Calculated properties

Calculations on the etch step (*NH)(*O)2SiF + HF(g) + H2O(g) → (*NH)(*O)SiF2 + *OH + H2O(g) (HF breaking the Si-O back bond, with H2O as the proton's relay; NH in place of one of the site's O neighbours) on single-silanol-terminated (101) surface of α-cristobalite SiO2 with a hydroxyl density of 4.9 nm⁻² (in-plane cell area of 1.63 nm²) with RPBE//r2SCAN+rVV10 (remark: not checked against measurements; a better way to the gas may need less) yield a desorption energy of the gaseous product of 0.35 eV.